According to HSE, wurtzite aluminium phosphide has a calculated smallest direct gap of 3.245 eV. When AlP (F-43m) is measured, the smallest direct gap is 3.62 eV.
According to HSE06@PBE, CdMgSe2 [P3m1] has a calculated smallest direct gap of 2.251 eV.
According to GW (G₀W₀@PBE), AlGaN2 [R-3m] (uniaxial strain ∥ [0001]: +1.6%) has a calculated smallest direct gap of 4.066 eV.
According to GW (G₀W₀@PBE), brucite MgH2O2 [P-3m1] (at a pressure of 1.5 GPa) has a calculated smallest direct gap of 7.759 eV.